Calculated properties

At the GGA-PBEsol level, MgPbSSe (No. 187) (remark: doubtful) shows an average high-frequency dielectric constant of 10.56 and a n∞ (orientational average) of 3.250.